Simulation summary

Task: estimate the DFT (r2SCAN) result for L12 MnPt<sub>3</sub> (Pm-3m).
Answer: nearest neighbours (Mn–Pt) 2.76 Å

Task: estimate the DFT (r2SCAN) result for HfSc<sub>4</sub>Y (Amm2).
Answer: nearest neighbours (Sc–Sc) 3.20 Å, nearest neighbours (Sc–Hf) 3.21 Å and nearest neighbours (Y–Sc) 3.32 Å

Q: What does r2SCAN+rVV10 give for ordered PbTe<sub>0.5</sub>Se<sub>0.5</sub> (R-3m)?
A: The nearest neighbours (Pb–Se) is 3.09 Å and the nearest neighbours (Pb–Te) is 3.23 Å.

Task: estimate the r2SCAN+U result for NaO<sub>2</sub>Pu (C2/c).
Answer: nearest neighbours (Pu–O) 2.37 Å and nearest neighbours (Na–O) 2.44 Å

Q: What does DFT (r2SCAN) give for Ca5InAl2 (I4/mcm)?
A: The nearest neighbours (Al–Al) is 2.55 Å, the nearest neighbours (Ca–Al) is 3.24 Å and the nearest neighbours (Ca–In) is 3.43 Å.

Task: estimate the DFT (r2SCAN) result for BaAu4Zn2 (I4/mmm).
Answer: nearest neighbours (Zn–Zn) 2.73 Å, nearest neighbours (Au–Au) 2.82 Å and nearest neighbours (Ba–Au) 3.09 Å

Task: estimate the DFT (r2SCAN) result for Eu3Au2 (R-3).
Answer: nearest neighbours (Eu–Au) 3.07 Å

Task: estimate the DFT (r2SCAN) result for Ag<sub>2</sub>K<sub>2</sub>NpS<sub>4</sub> (C2/m).
Answer: nearest neighbours (Ag–S) 2.51 Å, nearest neighbours (Np–S) 2.73 Å and nearest neighbours (K–S) 3.26 Å

Task: estimate the r2SCAN+rVV10 result for C<sub>2</sub>H<sub>5</sub>N<sub>5</sub> (P2<sub>1</sub>/c).
Answer: nearest neighbours (H–N) 1.02 Å, nearest neighbours (C–H) 1.08 Å and nearest neighbours (C–N) 1.30 Å

Task: estimate the r2SCAN+rVV10 result for AcPrS<sub>3</sub> (Pnma).
Answer: nearest neighbours (Pr–S) 2.88 Å and nearest neighbours (Ac–S) 2.96 Å

Task: estimate the DFT (r2SCAN) result for CuGeNi (P4/nmm).
Answer: nearest neighbours (Cu–Ge) 2.41 Å and nearest neighbours (Ni–Ge) 2.42 Å

Task: estimate the r2SCAN+rVV10 result for LiCl·2H2O (P21/c).
Answer: nearest neighbours (O–H) 0.97 Å, nearest neighbours (Li–O) 2.06 Å and nearest neighbours (H–Cl) 2.12 Å